First-principles data

## Ni6Cu5As in No. 71
r2SCAN meta-GGA results
imaginary dielectric function ε_2 (interband only) at 3 eV: 10
imaginary dielectric function ε_2 (interband only) at 5 eV: 6.8

## SrAl2Sn2 in No. 164
r2SCAN meta-GGA results
strontium electric field gradient (V_zz): 0.02 ×10²¹ V/m²
aluminum electric field gradient (V_zz): 0.24 ×10²¹ V/m²
EFG asymmetry parameter η at the Al site: 0.00
magnitude of C_Q(Al): 0.837 MHz
highest zero-field quadrupole resonance frequency of the Al nuclei: 0.251 MHz
tin electric field gradient (V_zz): -2.38 ×10²¹ V/m²

## BiGaV2O8 in No. 164
r2SCAN shifted to the HSE06 gap+SOC results
long-wavelength refractive index: 2.15
high-frequency dielectric constant: 4.62
refractive index at 589 nm: 2.23
long-wavelength birefringence: 0.085
589 nm birefringence: 0.068
Abbe value: 18

## NaSr2CeS4 in P2/m
r2SCAN+rVV10 results
ΔE_hull: 30 meV per atom
atomisation energy per atom: 4.96 eV/atom
ρ_calc: 3.76 g/cm^3

## La3Sn7 in No. 65
r2SCAN meta-GGA results
E_f: -0.7 eV/atom

## Ti3CrCo2 in No. 65
r2SCAN meta-GGA results
electronic DOS at the Fermi energy: 0.77 per eV per atom

## MoGa4 in No. 229
r2SCAN meta-GGA results
spectral reflectance R(λ) at 450 nm: 44 %
spectral reflectance R(λ) at 550 nm: 47 %
spectral reflectance R(λ) at 633 nm: 43 %
spectral reflectance R(λ) at 650 nm: 43 %

## Cs2MnAuSe4 in No. 38
HSE06 hybrid DFT results
theoretical band gap: 1.8 eV

## Ba2LuBiO6 in No. 148
r2SCAN+SOC results
r2SCAN gap with SOC: 2.19 eV

## Pr2GeI2 in No. 164
r2SCAN+rVV10 shifted to the HSE06 gap results
remark: 4f levels left out
theoretical E_onset − E_g: 0.26 eV
threshold energy for direct absorption of 10 per micrometer: 0.72 eV
direct contribution to the absorption coefficient at 589 nm: 30 per μm
theoretical maximum power conversion efficiency of a 0.5 μm thick solar cell from direct absorption: 9.5 %

## Pb2HgS3 in C2/m
r2SCAN+rVV10 results
E_f: -0.5 eV/atom

## Sr4AsS2Cl in No. 139
r2SCAN+rVV10 shifted to the HSE06 gap results
theoretical E_onset − E_g: 0.08 eV
threshold energy for direct absorption of 10 per micrometer: 2.80 eV
direct contribution to the absorption coefficient at 589 nm: 2.5 per μm
theoretical maximum power conversion efficiency of a 0.5 μm thick solar cell from direct absorption: 22.7 %

## Y9AlSi3S21 in No. 146
r2SCAN shifted to the HSE06 gap results
long-wavelength refractive index: 2.50
high-frequency dielectric constant: 6.26
refractive index at 589 nm: 2.63
long-wavelength birefringence: 0.006
589 nm birefringence: 0.006
Abbe value: 16

## Ca3ZnAl4O10 in Pca21
r2SCAN shifted to the HSE06 gap results
long-wavelength refractive index: 1.67
high-frequency dielectric constant: 2.80
refractive index at 589 nm: 1.69
long-wavelength birefringence: 0.007
589 nm birefringence: 0.007
Abbe value: 54

## MnPt3Se8 in No. 166
r2SCAN+rVV10 results
magnitude of m_s(Mn) with SOC: 3.28 μB

## KInAs in No. 12
r2SCAN+rVV10 results
energy spacing of the two uppermost valence bands: 0.55 eV

## Sr4ScTi3O12 in No. 229
r2SCAN meta-GGA results
Sr 4d projected DOS at the Fermi level (states/eV per Sr atom): 0.024
Sc 3d projected DOS at the Fermi level (states/eV per Sc atom): 0.002
Ti 3d projected DOS at the Fermi level (states/eV per Ti atom): 0.004
O 2p projected DOS at the Fermi level (states/eV per O atom): 0.46

## La6AlSi2 in No. 71
r2SCAN meta-GGA results
hyperbolic bandwidth: 0.00 eV
mean imaginary part of the interband dielectric function from 800 to 2500 nm: 40

## V3B3C in No. 63
r2SCAN meta-GGA results
plasma frequency: 3.55 eV
rms electron group velocity at E_F: 3.33 ×10⁵ m/s
ρ·λ: 13.9 ×10⁻¹⁶ Ω m²
lowest plasma frequency ω_p: 2.16 eV
maximum plasma energy ħω_p: 4.17 eV
ρ_0λ along the best axis: 10.3 ×10⁻¹⁶ Ω m²

## AgMn(SeO4)2 in No. 12
r2SCAN shifted to the HSE06 gap results
n (λ = 589 nm, E at 16° to b): 2.26
589 nm refractive index along an indicatrix axis inclined at 31° to a: 2.52
refractive index at 589 nm at 32° to the c axis: 2.56

## Y6NbO12 in No. 148
r2SCAN meta-GGA results
single-crystal elastic constant C15: 3.6 GPa

## C14H12N2O3 in No. 2
r2SCAN+rVV10 shifted to the HSE06 gap results
threshold energy for direct absorption of 1 per micrometer: 3.71 eV
theoretical E_onset − E_g: 0.01 eV
threshold energy for direct absorption of 10 per micrometer: 3.85 eV
direct contribution to the absorption coefficient at 589 nm: 0.00 per μm
theoretical maximum power conversion efficiency of a 0.5 μm thick solar cell from direct absorption: 0.5 %

## V2NiGe in P4/mmm
r2SCAN meta-GGA results
plasma frequency: 3.96 eV
rms electron group velocity at E_F: 4.20 ×10⁵ m/s
ρ·λ: 13.9 ×10⁻¹⁶ Ω m²
lowest plasma frequency ω_p: 2.73 eV
maximum plasma energy ħω_p: 4.46 eV
ρ_0λ along the best axis: 10.8 ×10⁻¹⁶ Ω m²

## BaSr2CaPt in No. 123
r2SCAN meta-GGA results
EFG asymmetry parameter η at the Ca site: 0.00
magnitude of C_Q(Ca): 4.35 MHz
highest zero-field quadrupole resonance frequency of the Ca nuclei: 0.933 MHz

## La3Rh2(CN)2N in No. 139
r2SCAN meta-GGA results
bulk elastic modulus: 168 GPa

## CrCo7 in No. 187
r2SCAN meta-GGA results
single-crystal elastic constant C11: 339 GPa
single-crystal elastic constant C12: 166 GPa
single-crystal elastic constant C13: 100 GPa
single-crystal elastic constant C33: 379 GPa
single-crystal elastic constant C44: 101 GPa

## Sr2AuAs in No. 166
r2SCAN+rVV10 shifted to the HSE06 gap results
index of refraction at 589 nm for light polarized perpendicular to the c-axis: 3.80
refractive index n_c at 589 nm: 3.97

## TmCd2 in No. 191
r2SCAN meta-GGA results
C_abs/V of a small sphere in water (400–700 nm): 22 μm²/μm³
C_abs/V of a small sphere in water (700–1350 nm): 6.3 μm²/μm³

## V6GeSb in No. 200
r2SCAN meta-GGA results
single-crystal elastic constant C11: 332 GPa
single-crystal elastic constant C12: 122 GPa
single-crystal elastic constant C44: 64.8 GPa

## Ge4SbTe5 in No. 71
r2SCAN+rVV10 results
plasma frequency: 4.32 eV
rms electron group velocity at E_F: 6.80 ×10⁵ m/s
ρ·λ: 20.1 ×10⁻¹⁶ Ω m²
lowest plasma frequency ω_p: 4.21 eV
maximum plasma energy ħω_p: 4.47 eV
ρ_0λ along the best axis: 18.9 ×10⁻¹⁶ Ω m²

## RhIrZn6 in No. 25
r2SCAN meta-GGA results
Rh 4d electron count per atom (filled states): 8.9
centroid of the occupied Rh 4d PDOS (E_F = 0): -2.50 eV
Ir 5d electron count per atom (filled states): 8.6
centroid of the occupied Ir 5d PDOS (E_F = 0): -2.77 eV
Zn 3d electron count per atom (filled states): 10
centroid of the occupied Zn 3d PDOS (E_F = 0): -7.64 eV

## Sr3Co2Sn7 in Cmmm
r2SCAN meta-GGA results
single-crystal elastic constant C11: 99.9 GPa
single-crystal elastic constant C12: 39.2 GPa
single-crystal elastic constant C13: 33.4 GPa
single-crystal elastic constant C22: 102 GPa
single-crystal elastic constant C23: 30.7 GPa
single-crystal elastic constant C33: 90.9 GPa